DFT results

## Au4Cr in I4/m
HSE06 hybrid DFT results
remark: not the ground state
average volume per atom: 17.3 Å^3/atom

## Ag3AsSe4 in P-43m, -0.8% biaxial strain in the (111) plane
HSE06 hybrid DFT results
E(ε) − E(0): 0.697 meV atom⁻¹
mean biaxial stress (tension positive): -0.530 GPa

## GaAlSe3 in Cc
HSE06 hybrid DFT results
hole effective mass (harmonic mean over directions): 0.540 m₀
alloy formation enthalpy from the I41md parent compounds Ga2Se3 and Al2Se3: 1.592 meV atom⁻¹

## HgAt2 in P4_2/nmc
DFT-LDA results
remark: without LO-TO splitting
highest Γ-point phonon frequency: 123 cm-1

## AgCd2Ga in R3m
DFT (PBEsol) results
single-crystal elastic constant C13: 61.51 GPa
single-crystal elastic constant C33: 116.9 GPa
single-crystal elastic constant C44: 21.83 GPa
isotropic Poisson ratio (VRH): 0.400
isotropic aggregate V_P: 3.244 km s⁻¹
transverse sound velocity v_t of the polycrystalline aggregate: 1.322 km s⁻¹

## B4P3Sb in P3m1
DFT-LDA results
average volume per atom: 12.8 Å^3/atom

## HfNbCSn in P-6m2
r2SCAN meta-GGA results
D(E) averaged from about 0.2 eV below to about 0.2 eV above E_F: 0.561 states/eV per atom

## Sc4P3Se in I4/mmm
HSE06 hybrid DFT results
remark: doubtful: it includes the strain energy of another functional's geometry
enthalpy of formation: -1.79 eV per atom

## CdPbTe2 in P3m1
LDA+SOC results
remark: doubtful: it includes the strain energy of another functional's geometry
enthalpy of formation: -0.20 eV per atom

## VTiSi in P4/nmm
DFT-LDA results
average volume per atom: 13.8 Å^3/atom

## ZrCaSiGeO7 in P1
DFT (PBEsol) results
θ_D from the mean sound velocity: 537.0 K

## BiTi2Sc2Sb in I4mm
r2SCAN meta-GGA results
enthalpy of formation: -0.65 eV per atom